Simulation summary

formula & symmetry & functional & remark & SnTe–CaTe mixing energy (Fm-3m endmembers as reference) [meV per atom] \\
\hline
Ca₃SnTe₄ & Pm-3m, #221 & GGA-PBEsol & doubtful & 18.85 \\